| compound | space group | functional | permittivity at 633 nm (ε1) | permittivity at 633 nm (ε2) |
|---|---|---|---|---|
| Ca2Cu3AuAs4 | P-4m2 | r2SCAN | 6.7 | 12 |
| Sr$_{3}$Pt$_{4}$In$_{4}$ | #71 | r2SCAN | -5.2 | 14 |